Simulation summary

When an ordered monolayer of the phosphonic acid C2H7O3P (R-PO(OH)2 → RPO3H* + ½ H2, R = ethyl) on clean W(110) is calculated with optB88-vdW on rev-vdW-DF2 geometries (remark: not checked against measurements; a small difference, which magnifies errors), the differential reaction energy per molecule from 3.54 to 4.04 molecules/nm² (negative = favorable) is -2.8 eV and the differential reaction energy per molecule from 4.04 to 4.72 molecules/nm² (negative = favorable) is -3.9 eV.